| Compound | System | Method | Remark | Result |
|---|---|---|---|---|
| Ru(acac)3* → Ru(CH₃C(O)CHC(CH₂)O)(acac)2* + H* step on ruthenium (101̄5) bearing 4.1 adsorbed CH₃ per nm² | 1.69 nm² cell, acac: acetylacetonate | r2SCAN+rVV10//rev-vdW-DF2 | the same calculation in rev-vdW-DF2 missed its lab check on clean surfaces' barriers; any barrier to entering the layer is left out | energy of the transition state relative to the gas-phase reactant -3.02 eV |
| dissociation of adsorbed HCOOH to adsorbed HCO and OH on the Mo(110) surface with CO preadsorbed at a coverage of 7.1 nm⁻² | lateral cell area: 1.12 nm² | rev-vdW-DF2 | this method missed its lab check on clean surfaces' barriers; any barrier to entering the layer is left out | energy of the transition state relative to the gas-phase reactant -0.98 eV |
| the reaction Rh(acac)(CO)2* → Rh(acac)(CO)* + CO* on Rh(211) precovered with 7.9 O per nm² | 1.78 nm² cell, acac: acetylacetonate | rev-vdW-DF2 | this method missed its lab check on clean surfaces' barriers | energy of the transition state relative to the gas-phase reactant -0.69 eV |
| the reaction Mo(C6H6)2* → Mo(cyclo[CCHCHCHCHCH])(C6H6)* + H* on Si-terminated hexagonal MoSi2(10-11) | - | optB88-vdW//rev-vdW-DF2 | the same calculation in rev-vdW-DF2 missed its lab check | energy of the transition state relative to the gas-phase reactant -0.09 eV |
| splitting of surface-bound HCOOH into surface-bound CHOH and O on the iridium (111) surface already carrying 1.2 ethylcyclopentadienyl ligands per square nanometer | lateral cell area: 1.61 nm² | optB88-vdW//rev-vdW-DF2 | the same calculation in rev-vdW-DF2 missed its lab check on clean surfaces' barriers; any barrier to entering the layer is left out | energy of the transition state relative to the gas-phase reactant 0.07 eV |
| cleavage of SiCl₃N(C(CH₃)(NCH(CH₃)₂))(CH(CH₃)₂)* into N,N'-diisopropylacetamidinate (iPr-amd*) and SiCl₃* on Ni/Si-terminated NiSi(010) in the b < a < c setting | iPr-amd: N,N'-diisopropylacetamidinate | rev-vdW-DF2 | this method missed its lab check; the path may rise further; only an estimate, as no saddle converged | energy of the transition state relative to the gas-phase reactant -0.31 eV |
| SiCl₄* dissociation to SiCl₃* + Cl* over F-precovered (13.2 nm⁻²), Si-terminated C54-TiSi₂(111) | lateral cell area: 1.36 nm² | optB88-vdW//rev-vdW-DF2 | the same calculation in rev-vdW-DF2 missed its lab check on clean surfaces' barriers; the layer has a lower arrangement that the search missed; the barrier may be too high, as the path starts above the reactants' lowest state; the surface itself rearranges; counts from the reactant's rearranged layer; the top may be too high, as its layer is in a higher form than the reactant's; the search may have missed a lower arrangement of the layer; may include a further rebuilding of the surface; the layer is metastable | energy of the transition state relative to the gas-phase reactant 2.36 eV; energy of the transition state less that on the clean surface, both relative to the gas 2.19 eV |